Calculations on a neutral P interstitial in Sr4PtPd5P6 in Immm (32-atom cell) with hybrid DFT (HSE06) yield a N(E) within ~0.4 eV of E_F of 0.226 states/eV per atom.
Calculations on a W_Mo center (site 2 of 4) in Ti4Mo4C3N5 in #156 (25% W) with DFT (r2SCAN) yield a N(E) within ~0.4 eV of E_F of 0.486 states/eV per atom.
Calculations on Lu4Co2Sn5 in #12 with HSEsol yield a N(E) within ~0.4 eV of E_F of 0.393 states/eV per atom.
With optB88-vdW, we obtain for a Sc_Ge center in A15 Nb3Ge in #223 (1 in 8) a N(E) within ~0.4 eV of E_F of 1.024 states/eV per atom.
Calculations on a neutral V_Fe center in FeRh2Al3 in #123 (24-atom cell) with DFT (r2SCAN) yield a N(E) within ~0.4 eV of E_F of 0.313 states/eV per atom.
Calculations on a neutral V_Cu center (9-fold site) in LaCu4Ga6 in #187 (33-atom cell) with BEEF-vdW yield a N(E) within ~0.4 eV of E_F of 0.359 states/eV per atom.
Calculations on an In_Ga center in MnGa2SbO8 in #65 (1 in 4) with DFT-PBEsol yield a N(E) within ~0.4 eV of E_F of 0.281 states/eV per atom, a spin polarization near E_F of 69.65 %, a total magnetic moment per cell of 4.036 μB and a largest single-site spin moment (m_max) of 2.002 μB.
With hybrid DFT (HSE06), we obtain for Sn substituting for In in Ba2SrIn in P4/mmm (25% Sn) a N(E) within ~0.4 eV of E_F of 0.850 states/eV per atom.
Calculations on a Ga_Si center (6-fold site) in Pt2Si3 in #194 (1 in 24) with hybrid DFT (HSE06) yield a N(E) within ~0.4 eV of E_F of 0.231 states/eV per atom.
Calculations on a Fe_Rh center (next to 7 Mg, 6 Rh and 1 V) in Mg3VRh4 in #166 (1 in 16) with HSEsol yield a N(E) within ~0.4 eV of E_F of 0.350 states/eV per atom.
Calculations on a B_C center (site 5 of 6) in HfTaNbC3 in #156 (1 in 24) with DFT (r2SCAN) yield a N(E) within ~0.4 eV of E_F of 0.359 states/eV per atom.
Calculations on TiCoNiCu in Pmmm with DFT-PBEsol yield a N(E) within ~0.4 eV of E_F of 0.426 states/eV per atom.
Calculations on a neutral Sc-on-Ni antisite in Sc3NiCu2 in Cmmm (24-atom cell) with hybrid DFT (HSE06) yield a N(E) within ~0.4 eV of E_F of 0.547 states/eV per atom.
With DFT (r2SCAN), we obtain for a Pt_Si center in Ta2Si in #140 (1 in 8) a N(E) within ~0.4 eV of E_F of 0.546 states/eV per atom.
Calculations on Ti substituting for Sc in ScRhGe in Pnma (1 in 8) with vdW-DF3-opt2 yield a N(E) within ~0.4 eV of E_F of 0.554 states/eV per atom.
Calculations on a neutral In_As center in InGa2N2As in #156 (24-atom cell) with optB88-vdW yield a N(E) within ~0.4 eV of E_F of 0.089 states/eV per atom.
With revTPSS, we obtain for a neutral V_Se center in TaSnS3Se in #156 (24-atom cell) a N(E) within ~0.4 eV of E_F of 0.246 states/eV per atom.
Calculations on RuSn2 in I4/mcm with DFT (r2SCAN) yield a N(E) within ~0.4 eV of E_F of 0.611 states/eV per atom.
Calculations on a Sn_Ta center in TaCu3Zn2 in #123 (1 in 4) with DFT-PBEsol yield a N(E) within ~0.4 eV of E_F of 0.360 states/eV per atom.
With DFT-PBEsol, we obtain for Ag4Al in #12 a N(E) within ~0.4 eV of E_F of 0.281 states/eV per atom.
Calculations on an Ag_Pt center (next to 3 Pt and 3 Te) in mitrofanovite Pt3Te4 (1 in 12) with WC yield a N(E) within ~0.4 eV of E_F of 0.345 states/eV per atom.
With hybrid DFT (HSE06), we obtain for a N_S center in Pd3Sn2S2 in #199 (1 in 8) a N(E) within ~0.4 eV of E_F of 0.265 states/eV per atom.
Calculations on MoReS4 in #7 with DFT (r2SCAN) yield a N(E) within ~0.4 eV of E_F of 0.464 states/eV per atom.
Calculations on a neutral vanadium-on-silicon antisite in V6SiC3 in #11 (40-atom cell) with OFR2 yield a N(E) within ~0.4 eV of E_F of 0.631 states/eV per atom.